crystal	space group	system	functional	remark	result	observed
NaBaTeF	P4/nmm	-	GGA-PBEsol	-	calculated energy band gap 2.60 eV	-
Ti12Cu3Ni	I4/mmm, No. 139	-	TASK	-	D(E) averaged from about 0.4 eV below to about 0.4 eV above EF 0.934 states/eV per atom	-
BaCuPS4	I-4, No. 82	-	r²SCAN0	-	calculated energy band gap 4.35 eV	-
rocksalt CdS	Fm-3m, No. 225	external pressure of 2.5 GPa	r²SCAN	-	calculated energy band gap 0.73 eV	CdS (phase not stated) at ambient pressure: band gap = 2.4 eV (bulk macrocrystals)
MnPdPtO6	P-31c	spins alternating (0001) planes	revPBE0	doubtful: it includes the strain energy of another functional's geometry	energy relative to the FM-initialized state 1.24 meV per Mn atom	-
NiCu4	P4_2/m, No. 84	external pressure of 12 GPa	MACE-MPA-0 (machine-learned potential)	-	mean atomic volume 10.9 Å³/atom	-
Ge6S2SeTe3	C2/m, No. 12	-	r²SCAN	-	mean atomic volume 23.4 Å³/atom	-
Sn2H2Cl4	P2_1/c, No. 14	-	evGW0@r²SCAN	-	calculated Eg (direct) 5.892 eV	-
Pd10Au2SeS	I4/mmm	-	r²SCAN	-	mean atomic volume 16.0 Å³/atom	-
Ti2SnSe6	P-31m, No. 162	at the lattice parameters of Hf2SnSe6	r²SCAN+D3(BJ)	-	average nearest-neighbour interatomic distance 2.617 angstrom; mean Ti-site bond distance (CN = 6) 2.604 angstrom	-
wurtzite InSb	-	external pressure of 1 GPa	r²SCAN	-	enthalpy relative to the rock-salt phase -144.2 meV atom⁻¹	-
InGaCdO4	R3m, No. 160	-	GGA-PBEsol	-	frequency of the lowest Γ-point optical mode (negative values denote imaginary frequencies) 64.19 cm⁻¹	-